Ca2MgTl4Al2 (P1) by r²SCAN (remark: doubtful: it includes the strain energy of another functional's geometry) => total energy with respect to the C2/m-ordered phase 15.08 meV atom⁻¹
CdClI (P2/m) by r2SCAN+D3(BJ) => total energy with respect to the C2/m-ordered phase 4.365 meV atom⁻¹
Sn1 Te4 Y2 (P-1, No. 2), P-1 atomic arrangement by WC (remark: doubtful: it includes the strain energy of another functional's geometry) => total energy with respect to the C2/m-ordered phase 1.059 meV atom⁻¹
SnTeS4 (P-1), P-1 order with 58% unlike pairs by HSE06+D3 => total energy with respect to the C2/m-ordered phase -5.870 meV atom⁻¹
PtNb2S6 (P-1), P-1 order by optB88-vdW (remark: doubtful: it includes the strain energy of another functional's geometry) => total energy with respect to the C2/m-ordered phase 2.845 meV atom⁻¹
Co2 Cu2 Ni1 (P-1, No. 2), P-1 configuration, 50% heteroatomic pairs by HSE (remark: doubtful: it includes the strain energy of another functional's geometry) => total energy with respect to the C2/m-ordered phase -23.08 meV atom⁻¹
S4 Se2 Sn2 W1 (P1, No. 1), Cm atomic arrangement by LDA (remark: doubtful: it includes the strain energy of another functional's geometry) => total energy with respect to the C2/m-ordered phase -20.09 meV atom⁻¹
FePt3Ni2 (P1), Cm order by HSE (remark: doubtful: it includes the strain energy of another functional's geometry) => total energy with respect to the C2/m-ordered phase -37.22 meV atom⁻¹
Ag2 Mn1 Sb2 Se6 (C2, No. 5), C2 configuration, 44% heteroatomic pairs by HSE (remark: doubtful: it includes the strain energy of another functional's geometry) => total energy with respect to the C2/m-ordered phase 15.21 meV atom⁻¹
Pb1 Sn1 Te2 (C2/m, No. 12) by MS-B86bl (remark: doubtful: it includes the strain energy of another functional's geometry) => total energy with respect to the C2/m-ordered phase 0.307 meV atom⁻¹
C1 Hf4 N2 (P1, No. 1), P1 configuration, 75% heteroatomic pairs by optB88-vdW (remark: doubtful: it includes the strain energy of another functional's geometry) => total energy with respect to the C2/m-ordered phase -19.79 meV atom⁻¹
Co2PdSe4 (P1), P1 order by HSE (remark: doubtful: it includes the strain energy of another functional's geometry) => total energy with respect to the C2/m-ordered phase 36.66 meV atom⁻¹
PtSnSe3 (P-1), P-1 order by r2SCAN+rVV10 (remark: doubtful: two programs disagree under rev-vdW-DF2) => total energy with respect to the C2/m-ordered phase -34.82 meV atom⁻¹
SrCa2In2As4 (P1), P1 order by GGA-PBEsol => total energy with respect to the C2/m-ordered phase -1.603 meV atom⁻¹
ordered Hf0.5Ti0.5Se2 (C2, No. 5) by r²SCAN (remark: doubtful: it includes the strain energy of another functional's geometry) => total energy with respect to the C2/m-ordered phase -0.008 meV atom⁻¹
Co9AgCu2 (P-1), P-1 order with 50% unlike pairs by EAM (force field) => total energy with respect to the C2/m-ordered phase 2.134 meV atom⁻¹
Ba2 H1 I1 O1 (P1, No. 1) by GGA-PBEsol (remark: doubtful: it relaxed to a cell whose proportions differ from the given one's by over 8%) => total energy with respect to the C2/m-ordered phase 45.39 meV atom⁻¹
Mg1 Pb1 Se2 (R-3m, No. 166), P-1 configuration, 50% heteroatomic pairs by r²SCAN => total energy with respect to the C2/m-ordered phase -22.65 meV atom⁻¹
C4 Cr1 Hf1 Zr2 (P-1, No. 2), P-1 atomic arrangement by HSE (remark: doubtful: it includes the strain energy of another functional's geometry) => total energy with respect to the C2/m-ordered phase 6.732 meV atom⁻¹
Cd2 Pb2 Se5 Sn1 (P1, No. 1) by r²SCAN (remark: doubtful: it includes the strain energy of another functional's geometry) => total energy with respect to the C2/m-ordered phase -2.737 meV atom⁻¹
Hf3PtSe8 (P1), Cm order by r2SCAN0 (remark: doubtful: it includes the strain energy of another functional's geometry) => total energy with respect to the C2/m-ordered phase -0.192 meV atom⁻¹